{"formula": "InGaZnO4 in a low-density amorphous state at 5.24 g/cm³", "case": "O atom (bonded to 1 Ga and 2 Zn at 1.82 to 1.96 Å), quenched, defect-free, sample ID 3", "xc": "LAK on r²SCAN geometries", "remark": "such values missed their lab check; a learned potential made the glass", "quadrupole coupling C_Q of ¹⁷O [MHz]": 4.21}